First-principles data

compound & symmetry & system & method & result \\
\hline
YNi3AlB & P6/mmm & neutral Al-on-Y antisite (next to 6 B, 12 Ni and 2 Y), 36-atom cell & PBEsol & density of states within about 0.4 eV of the Fermi energy 0.576 states/eV per atom \\
tetragonal AgSn$_{5}$Sb$_{4}$ (silver tin antimonide) & I4/mmm & - & r²SCAN & density of states within about 0.2 eV of the Fermi energy 0.503 states/eV per atom \\